Calculated properties

When the reaction O-H* + MoCp2H2 → O-MoH2(C5H5)* + CpH (MoCp2H2 = bis(cyclopentadienyl)dihydridomolybdenum) on amorphous Ta2O5 with 4.7 OH/nm² (at a gas pressure of 10 Pa, in a 1.27 nm² simulation cell) is calculated with transition-state theory on HSE06-D3(BJ)//r²SCAN+rVV10 (remark: r2SCAN+rVV10 missed its lab check on sticking probabilities; one patch of a glass that a learned potential made; the slab has a lower form; with estimated vibrations), the log10 of the net rate per site in s⁻¹, ignoring competing reactions (150 °C) is -15.2, the log10 of the net rate per site in s⁻¹, ignoring competing reactions (250 °C) is -9.9, the log10 of the net rate per site in s⁻¹, ignoring competing reactions (350 °C) is -7.8 and the log10 of the net rate per site in s⁻¹, ignoring competing reactions (450 °C) is -6.8.
When the reaction [C8H17S]* + Ru(tmm)(CO)3 → [C8H17S]Ru(tmm)(CO)2* + CO (Ru(tmm)(CO)3 = tricarbonyl(trimethylenemethane)ruthenium) at a full inhibitor layer of 1-octanethiol (bound by OctSH → C8H17S* + ½ H2; 6.1 per nm²), less one molecule per cell, on bare Cu(111) slab (at a gas pressure of 10 Pa, in a 1.48 nm² simulation cell) is calculated with transition-state theory on optB88-vdW//r²SCAN+rVV10 (remark: not checked against measurements; a structure isn't fully relaxed; from a constrained structure, not a true saddle; other bonds change too; the final products' energy is unknown; with estimated vibrations), the log10 of the net rate per site in s⁻¹, ignoring competing reactions (150 °C) is -32.7, the log10 of the net rate per site in s⁻¹, ignoring competing reactions (250 °C) is -26.7 and the log10 of the net rate per site in s⁻¹, ignoring competing reactions (350 °C) is -22.5.
When the reaction [C6H5N]H* + Hf(NMe2)4 → [C6H5N]Hf(NMe2)3* + HNMe2 (Hf(NMe2)4 = tetrakis(dimethylamido)hafnium) at a full inhibitor layer of aniline (bound by aniline → C6H6N* + H*; 2.7 per nm²), less one molecule per cell, on NiSi(010) without adsorbates, in the Pnma convention that takes b as the shortest axis (at a gas pressure of 10 Pa, in a 1.13 nm² simulation cell) is calculated with transition-state theory on optB88-vdW//r²SCAN+rVV10 (remark: not checked against measurements; the slab has a lower form; with estimated vibrations), the log10 of the net rate per site in s⁻¹, ignoring competing reactions (150 °C) is 0.9, the log10 of the net rate per site in s⁻¹, ignoring competing reactions (250 °C) is -0.5 and the log10 of the net rate per site in s⁻¹, ignoring competing reactions (350 °C) is -1.5.
When the reaction Hf(NMe2)4 → C8H23HfN4* + H* (by C-H scission; Hf(NMe2)4 = tetrakis(dimethylamido)hafnium) at a full inhibitor layer of butanethiol (bound by BuSH → C4H9S* + H*; 3.6 per nm²), less one molecule per cell, on clean CoSi2(111) surface with Si-Co-Si trilayer termination (at a gas pressure of 10 Pa, in a 1.10 nm² simulation cell) is calculated with transition-state theory on r²SCAN+rVV10 (remark: not checked against measurements; assumes that the H is carried off; other bonds change too; with estimated vibrations), the log10 of the net rate per site in s⁻¹, ignoring competing reactions (150 °C) is -10.2, the log10 of the net rate per site in s⁻¹, ignoring competing reactions (250 °C) is -9.9 and the log10 of the net rate per site in s⁻¹, ignoring competing reactions (350 °C) is -9.7.
When the reaction [C4H12NSi]* + CoCp(CO)2 → [C4H12NSi]Co(C5H5)(CO)* + CO (CoCp(CO)2 = dicarbonyl(cyclopentadienyl)cobalt) at a full inhibitor layer of bis(dimethylamino)dimethylsilane (bound by SiMe2(NMe2)2 + H* → SiC4H12N* + C2H7N; 2.1 per nm²), less one molecule per cell, on amorphous SiO2 with 4.1 OH/nm² (at a gas pressure of 10 Pa, in a 1.45 nm² simulation cell) is calculated with transition-state theory on ωB97M-V//r²SCAN+rVV10 (remark: not checked against measurements; its electronic state is in doubt; one patch of a glass that a learned potential made; the reference layer relaxed to a lower form; the slab has a lower form; with estimated vibrations), the log10 of the net rate per site in s⁻¹, ignoring competing reactions (150 °C) is -11.0, the log10 of the net rate per site in s⁻¹, ignoring competing reactions (250 °C) is -8.9 and the log10 of the net rate per site in s⁻¹, ignoring competing reactions (350 °C) is -7.6.
We ran transition-state theory on optB88-vdW//r²SCAN+rVV10 on the reaction [C4H7O2]* + MoO2Cl2 → Cl* + [C4H7O2]MoO2Cl* at a full inhibitor layer of butanoic acid (bound by nPrCOOH → C4H7O2* + ½ H2; 5.6 per nm²) on clean TiN(100) (at a gas pressure of 10 Pa, in a 1.78 nm² simulation cell) (remark: not checked against measurements; from a constrained structure, not a true saddle; in the adsorbed product the ligand only bridges to the surface; the adsorbed precursor is ionized, so this holds only at about one per cell; the constraint may raise the top; the product can fall back, so it assumes a further step that takes 1 s; with estimated vibrations) and found that its log10 of the net rate per site in s⁻¹, ignoring competing reactions (250 °C) is -19.9, its log10 of the net rate per site in s⁻¹, ignoring competing reactions (400 °C) is -18.8 and its log10 of the net rate per site in s⁻¹, ignoring competing reactions (550 °C) is -18.2.
When the reaction Mo(cht)(CO)3 → Mo(cht)(CO)2* + CO* (Mo(cht)(CO)3 = tricarbonyl(cycloheptatriene)molybdenum) at a full inhibitor layer of aniline (bound by aniline → C6H6N* + ½ H2; 2.7 per nm²) on bare W(110) (1.48 nm² cell, gas at 10 Pa) is calculated with transition-state theory on r²SCAN+rVV10 (remark: not checked against measurements; from a constrained structure, not a true saddle; the product can fall back, so it assumes a further step that takes 1 s; with estimated vibrations), the log10 of the net rate per site in s⁻¹, ignoring competing reactions (150 °C) is 4.1, the log10 of the net rate per site in s⁻¹, ignoring competing reactions (250 °C) is 0.2 and the log10 of the net rate per site in s⁻¹, ignoring competing reactions (350 °C) is -2.7.
When the reaction CoCp(CO)2 → Co(CO)2* + C5H5* (CoCp(CO)2 = dicarbonyl(cyclopentadienyl)cobalt) at a full inhibitor layer of (dimethylamino)trimethylsilane (bound by SiMe3(NMe2) → SiC5H14N* + ½ H2; 2.0 per nm²), less one molecule per cell, on bare Co(0001) slab (at a gas pressure of 10 Pa, in a 1.47 nm² simulation cell) is calculated with transition-state theory on optB88-vdW//r²SCAN+rVV10 (remark: not checked against measurements; from a constrained structure, not a true saddle; other bonds change too; the product can fall back, so it assumes a further step that takes 1 s; with estimated vibrations), the log10 of the net rate per site in s⁻¹, ignoring competing reactions (150 °C) is -3.1, the log10 of the net rate per site in s⁻¹, ignoring competing reactions (250 °C) is -2.5 and the log10 of the net rate per site in s⁻¹, ignoring competing reactions (350 °C) is -2.0.
When the reaction Ru(CO)3(chd·H)* + H2 → RuH(CO)3* + chd·H2 on amorphous TiO2 with 4.1 OH per nm², carrying the product of O-H* + Ru(chd)(CO)3 → O-Ru(CO)3(chd·H)* (at a gas pressure of 10 Pa, in a 1.46 nm² simulation cell) is calculated with transition-state theory on optB88-vdW//r²SCAN+rVV10 (remark: not checked against measurements; one patch of a glass that a learned potential made), the log10 of the net rate per site in s⁻¹, ignoring competing reactions (150 °C) is -9.6, the log10 of the net rate per site in s⁻¹, ignoring competing reactions (250 °C) is -7.1, the log10 of the net rate per site in s⁻¹, ignoring competing reactions (350 °C) is -5.5 and the log10 of the net rate per site in s⁻¹, ignoring competing reactions (450 °C) is -4.3.
When the reaction WOCl4 → WOCl3* + Cl* at a full inhibitor layer of aniline (bound by aniline + OH* → C6H6N* + H2O; 4.5 per nm²), less one molecule per cell, on amorphous Al2O3 with 7.2 OH/nm² (at a gas pressure of 10 Pa, in a 1.11 nm² simulation cell) is calculated with transition-state theory on HSE06-D3(BJ)//r²SCAN+rVV10 (remark: not checked against measurements; from a constrained structure, not a true saddle; its electronic state is in doubt; one patch of a glass that a learned potential made; the product can fall back, so it assumes a further step that takes 1 s; the slab has a lower form; with estimated vibrations), the log10 of the net rate per site in s⁻¹, ignoring competing reactions (250 °C) is -26.5, the log10 of the net rate per site in s⁻¹, ignoring competing reactions (400 °C) is -23.9 and the log10 of the net rate per site in s⁻¹, ignoring competing reactions (550 °C) is -22.3.
We ran transition-state theory on optB88-vdW//r²SCAN+rVV10 on the reaction O-H* + HfCp(NMe2)3 → O-Hf(C5H5)(NMe2)2* + HNMe2 (HfCp(NMe2)3 = (cyclopentadienyl)tris(dimethylamido)hafnium) on hydroxylated m-HfO2(-111) (2.3 terminal OH/nm², 2.3 bridging OH/nm²) (at a gas pressure of 10 Pa, in a 1.31 nm² simulation cell) (remark: r2SCAN+rVV10 missed its lab check on sticking probabilities; a lower path may exist) and found that its log10 of the net rate per site in s⁻¹, ignoring competing reactions (150 °C) is 4.1, its log10 of the net rate per site in s⁻¹, ignoring competing reactions (250 °C) is 4.1, its log10 of the net rate per site in s⁻¹, ignoring competing reactions (350 °C) is 4.0 and its log10 of the net rate per site in s⁻¹, ignoring competing reactions (450 °C) is 3.8.
We ran transition-state theory on r²SCAN+rVV10 on the reaction Hf(NMe2)4 → C8H23HfN4* + H* (by C-H scission; Hf(NMe2)4 = tetrakis(dimethylamido)hafnium) at a full inhibitor layer of (dimethylamino)trimethylsilane (bound by SiMe3(NMe2) → SiC3H9* + C2H6N*; 1.3 per nm²) on bare C54-TiSi2(001) slab (at a gas pressure of 10 Pa, in a 1.57 nm² simulation cell) (remark: not checked against measurements; assumes that the H is carried off; the slab has a lower form; with estimated vibrations) and found that its log10 of the net rate per site in s⁻¹, ignoring competing reactions (150 °C) is -10.6, its log10 of the net rate per site in s⁻¹, ignoring competing reactions (250 °C) is -10.0 and its log10 of the net rate per site in s⁻¹, ignoring competing reactions (350 °C) is -9.5.